First-principles data

crystal & space group & functional & maximum dynamically screened moment of a d shell in the paramagnetic state [μB] & maximum instantaneous local moment of a d shell [μB] \\
\hline
CaIrNiP2 & I-4m2 & PBEsol+DMFT & 0.111 & 0.971 \\